First-principles data

compound  space group  functional  remark  formation enthalpy [eV per atom]
Be2 O4 Pd1  Cmmm, No. 65  LDA  -  -1.6
Mo1 S4 Te1  P2/m, No. 10  optB88-vdW  doubtful: it includes the strain energy of another functional's geometry  -0.3